DFT results

a-InGaZnO (In:Ga:Zn = 3:1:2), O atom (bonded to 1 In, 1 Ga and 2 Zn at 1.91 to 2.11 Å), quenched sample no. 1, free of defects by r²SCAN (remark: such values missed their lab check; a learned potential made the glass) → ¹⁷O C_Q 1.69 MHz, electric field gradient asymmetry parameter 0.57
CH2NH(a) → CHNH(a) + H(a) on the Si-terminated (110) face of Mo5Si3 by harmonic transition-state theory on rev-vdW-DF2 (remark: this method missed its lab check on barriers) → log10 k_fwd (s⁻¹) at 200 °C 2.4, log10 k_fwd (s⁻¹) at 300 °C 4.3, log10 k_fwd (s⁻¹) at 400 °C 5.7, log10 of the reverse reaction rate per site in s⁻¹ at unit coverages and 300 °C 4.8, common logarithm of the reaction probability per molecule striking the surface from the gas at 300 °C 0.0
wurtzite AlN with Ca on 4.17% of the cation sites and V on 2.08% of the cation sites, stress-free, one quasi-random Al45Ca2VN48 cell, uniform polarization reversal through the layered hexagonal structure by HSE06 on r²SCAN+rVV10 geometries (remark: not checked against measurements) → ferroelectric switching barrier 206.0 meV per formula unit
SiBr3CH3* on the Si-terminated hexagonal MoSi2(10-11) surface by optB88-vdW//rev-vdW-DF2 (remark: the same calculation in rev-vdW-DF2 missed its lab check on binding energies) → ΔG of adsorption at 200 °C and a pressure of 10 Pa, harmonic adsorbate model 0.63 eV, ΔG of adsorption at 300 °C and a pressure of 10 Pa, harmonic adsorbate model 0.88 eV, ΔG of adsorption at 400 °C and a pressure of 10 Pa, harmonic adsorbate model 1.14 eV
clean NiSi(010) slab (Miller indices referred to the Pnma cell with b shortest), O atom (in O3Ru; bonded to Ru, and to Si of the surface) of reacted RuO4 (split into O3Ru (on Ni and Si) and O (on Si)), at a coverage of 0.89/nm² by RPBE ΔSCF on r²SCAN+rVV10 geometries (remark: its lab check passed, but had no case like this; the thin slab distorts; the surface is metastable, as it has a lower form; other products may be lower) → EB(O 1s) (EF = 0, calibrated to one experimental line) 529.18 eV
the gas-phase dissociative ionization e⁻ + Zr(MeCp)Me → Zr(MeCp)⁺ + CH3 + 2 e⁻ by B2GP-PLYP-D3(BJ)//ωB97X-D3(BJ) (remark: not checked against measurements) → thermodynamic energy threshold E_thr at 0 K 8.40 eV
Al substituting for Sc at the Σ5 (310)[001] symmetric tilt grain boundary in L12 Al3Sc, 0.95 solute atoms per nm² by PBEsol + Landauer transport (remark: the same calculation in r2SCAN missed its lab check on pure metals' clean boundaries; may not be converged) → RA_doped − RA_clean -0.090 fΩ m², ASR (area-specific resistance) 1.67 fΩ m², average reflection probability R 49.2 %, area-normalised Landauer conductance, G/A 0.2954 ×10¹⁵ S/m²
octafluorocyclobutane adsorbed on Ge(100)-(2×1), with one Cl on each dimer atom, intact molecule, surface coverage 0.78 nm^-2 by RPBE-D3//r²SCAN+rVV10 (remark: not checked against measurements) → E_ads (negative for stable adsorption) -0.13 eV
SiC (4H polytype, (0001) surface, one H bound to each top Si), bis(ethylcyclopentadienyl)ruthenium adsorbed, 0.98 nm² surface unit cell, gas-phase pressure of 10 Pa by transition-state theory on ωB97M-V//r²SCAN+rVV10 (remark: not checked against measurements; crowded by its periodic images; on the hexagonally stacked one of this polytype's two terraces) → log10 of the equilibrium fractional coverage by the intact molecule at 250 °C, ignoring reactions -6.2
bare RuAl(110) surface, Cl atom (bonded to W, and to Ru of the surface; Cl-W 2.32 Å, Cl-surface Ru 2.41 Å) of intact adsorbed WOCl4, at a coverage of 1.00/nm² by r²SCAN+rVV10 (remark: at best metastable, as a reacted form is lower) → height above the topmost non-hydrogen atom of the adsorbate-free surface 2.6 Å
amorphous InGaZnO4 (cooled at 3 K/ps), O atom (bonded to 1 In and 2 Ga; 2.95 Å from the defect) at an O vacancy holding one H (charge +1; as H on metal; the missing O was bonded to 2 Ga and 2 Zn; nearest metals Zn at 1.6 Å, Zn at 2.2 Å, Ga at 2.3 Å, Ga at 2.6 Å and Ga at 3.5 Å) by LAK on r²SCAN geometries (remark: such values missed their lab check; a learned potential made the glass) → ¹⁷O C_Q 5.43 MHz
h-BN (space group P63/mmc), W on B's site by G₀W₀@r²SCAN + r²SCAN+rVV10 relaxation energies (remark: spin-orbit coupling matters here, and is left out; less sure for a partly filled d or f shell; the host's gap may be too narrow; not converged with the cell's size; not checked against measurements) → acceptor level (-1/0) above Ev 4.19 eV
gas-phase reaction ZrCp2Cl2 + HF → ZrCpFCl2 + CpH by transition-state theory on r²SCAN-D4//PBE0-D3(BJ) (remark: not checked against measurements; the barrier from the reactants' complex may be much higher) → log10(k′/s⁻¹), with k′ the pseudo-first-order rate constant at 100 Pa co-reactant and 200 °C -4.6, log10(k′/s⁻¹), with k′ the pseudo-first-order rate constant at 100 Pa co-reactant and 300 °C -3.3, log10(k′/s⁻¹), with k′ the pseudo-first-order rate constant at 100 Pa co-reactant and 400 °C -2.5
clean Cu(111), surface Cu atom (bonded to 9 Cu, and to I of the adsorbate; level with the adsorbate-free surface's top heavy atom; one of 10 alike) beside reacted SnI4 (split into I2Sn (on Cu) and 2 × I (on Cu)), at a coverage of 1.14/nm² by RPBE ΔSCF on r²SCAN+rVV10 geometries (remark: its lab check passed, but had no case like this; other products may be lower) → EB(Cu 2p3/2) (EF = 0, calibrated to one experimental line) 932.72 eV, Cu 2p3/2 binding energy shift relative to the substrate peak -0.09 eV
polar Pca2₁ phase of ZrO2 with 12.5 cat.% Al and compensating vacancies on 3.12% of O sites, the Al filling adjacent cation planes perpendicular to b in turn, unstrained Zr28Al4O62 supercell by PBEsol (remark: the polar phase is strongly distorted; linear only in small fields) → ⟨ε^S⟩, static relative permittivity 32.0, low-frequency dielectric constant along [100], the long axis, at constant strain 21.5, clamped static relative permittivity along b 29.8, εc at fixed strain (static, polar axis) 44.6
β-Si3N4(0001) with 6.0 NH2 and 6.0 NH per nm², band of the Si-N stretch of NH bonded to Hf and Si (mixed with the motion of the slab's own bonds; one mode per cell) at the reacting site after the step N-H* + Hf(MeCp)2Me(OMe) → N-Hf(MeCp)2(OMe)* + CH4, 1.5 nm² cell by r²SCAN+rVV10 (remark: such values missed their lab check in r2SCAN+rVV10; the product may have lower forms) → band position (harmonic approximation) 878 1/cm
phosphosilicate glass with one P to eight Si (modelled as Si32P4O74), reaction Si-O + H2 → Si-H + H-O of one molecule with one Si-O bond, at one 1.63 Å bond picked for a low transition state, with the attacked Si bonded to 4 O, and the leaving O to 2 Si at an angle of 132° to the bond by r²SCAN+rVV10 (remark: this method missed its lab check on reaction energies; the glass is a bond-switching model) → energy change on reaction, starting from the free gas and the gas-free glass (negative when favoured) 0.79 eV
H-terminated GaN(000-1), neutral Si atom on Ga's site, 0.75 ML H coverage, 1.05 nm² surface cell by rev-vdW-DF2//r²SCAN+rVV10 (remark: r2SCAN+rVV10 missed its lab check; its electronic state is in doubt; the polar slab has an unscreened field) → segregation energy from the 6th to the 2nd atomic layer, negative if favorable -0.19 eV
Ga2O3 in the amorphous phase, O atom (bonded to 3 Ga; 3.32 Å from the defect) at an O vacancy (charge 0; the missing O was bonded to 3 Ga; nearest metals Ga at 1.4 Å, Ga at 1.5 Å, Ga at 2.3 Å, Ga at 3.2 Å and Ga at 3.6 Å) by LAK on r²SCAN geometries (remark: such values missed their lab check; a learned potential made the glass) → ¹⁷O C_Q 3.77 MHz
gas-phase dissociative ionization e⁻ + ZnCl2(NHMe2) → ZnCl(NHMe2)⁺ + Cl + 2 e⁻ by r²SCAN-D4//ωB97X-D3(BJ) (remark: not checked against measurements) → thermodynamic energy threshold E_thr at 0 K 10.56 eV
a-InGaZnO (In:Ga:Zn = 1:1:4), Zn atom (bonded to 4 O and 1 H; to 4 O without the defect; 1.98 Å from the defect) at interstitial H (charge -1; as H on metal; nearest metals Zn at 1.6 Å, Zn at 2.0 Å, Zn at 2.5 Å, Zn at 2.7 Å and Zn at 3.1 Å) by r²SCAN (remark: such values missed their lab check; a learned potential made the glass; usually not the lowest form at this charge) → electric quadrupole interaction constant C_Q(⁶⁷Zn) -14.1 MHz, electric field gradient asymmetry parameter 0.62
elementary step cyclo[C(C(CH)(CH3))CHCHC(CH3)CHCH]* + O* -> cyclo[C(C(C)(CH3))CHCHC(CH3)CHCH]* + OH* on the Ru(0001) surface by rev-vdW-DF2 (remark: not checked against measurements) → reaction energy relative to isolated adsorbed species, without coadsorbate interactions 0.50 eV
GaN (wurtzite), Zn content 4.17% and Hf content 4.17% of cation sites, σ = 0, monodomain, single SQS configuration, Ga44Zn2Hf2N48 by PBEsol (remark: the same calculation in r2SCAN+rVV10 missed its lab check) → piezoelectric strain constant d33 3.3 pm/V, piezoelectric strain constant d31 -1.7 pm/V, piezoelectric strain constant d15 -3.3 pm/V, thin-film piezoelectric coefficient d33,f along c, substrate-clamped 2.39 pm/V
amorphous In-Zn-O with In:Zn = 1:1, O atom (bonded to 3 In and 1 Zn; 3.74 Å from the defect) at an O vacancy holding one H (charge +1; as H on metal; the missing O was bonded to 1 In and 3 Zn; nearest metals Zn at 1.9 Å, In at 1.9 Å, Zn at 2.1 Å, Zn at 2.6 Å and Zn at 3.3 Å) by HSE06 on r²SCAN geometries (remark: such values missed their lab check; a learned potential made the glass) → ¹⁷O C_Q -3.14 MHz